Calculated properties

hybrid DFT (HSE06) run on Ga5ZnY (#123), neutral gallium vacancy (11-fold site), 28-atom supercell finished: DOS near E_F (about ±0.4 eV) = 0.304 states/eV per atom
hybrid DFT (HSE06) run on Mg2Pd2Ga3, (001) film, about 12 Å thick (on the ordered crystal's own axes), with In for the outermost Ga finished: vacuum work function = 3.9 eV
DFT (r2SCAN) run on Al3Ag3Co(11-20) surface (#160), 4.3 Å slab finished: surface formation energy = 1.2 J m-2
hybrid DFT (HSE06) run on rutile molybdenum(IV) oxide(110) surface, 6.5 Å slab finished: calculated E_g = 0.0 eV
PBEsol+DMFT run on MnTiSb(010) surface (#62), 5.7 Å slab finished: largest local d moment surviving at long times in the paramagnet = 3.622 μ_B, instantaneous d-shell moment (maximum over sites) = 3.740 μ_B
DFT (r2SCAN) run on MoHf2Si2(100) surface (#127), 13.2 Å slab finished: mean NN distance = 2.549 Å, vertical distance between the film's topmost and bottommost nuclei = 11.96 Å, minimum interatomic distance = 2.402 Å
DFT (LDA) run on HgCdMg2Te4 (#38), neutral magnesium vacancy, 32-atom supercell (remark: doubtful: the moment doesn't fit the electron count, so bands are partly filled on this k-mesh) finished: calculated largest gap near E_F = 0.647 eV, calculated gap between the highest occupied and lowest unoccupied levels = 0.000 eV
DFT (LDA) run on scheelite-type scandium orthovanadate(001) surface, 7.9 Å slab (remark: doubtful: it includes the strain energy of another functional's geometry) finished: surface formation energy = 0.9 J m-2
DFT (r2SCAN) run on Ti3AsSe3 (P63/m) finished: average volume per atom = 22 Å^3/atom
DFT-PBEsol run on In4GaAs4Sb (I-4m2), (100) surface, 4.3 Å film finished: surface formation energy = 0.4 J m-2
DFT-PBEsol run on cattierite (cobalt disulphide), (001)-oriented surface, 10.8 Å slab (remark: doubtful) finished: DOS near E_F (about ±0.2 eV) = 0.541 states/eV per atom, largest local spin magnetic moment μ_spin = 0.261 μ_B
DFT (r2SCAN) run on In3PAs2 (I-4m2), (100) surface, 8.5 Å film finished: ionization potential = 5.2 eV